AM05+U predicts that TiSi2O6 (C222) (P2 order with 67% unlike pairs) (remark: doubtful: it includes the strain energy of another functional's geometry) has an energy difference ΔE with respect to the C222 arrangement having 67% dissimilar-atom pairs of 0.009 meV per atom.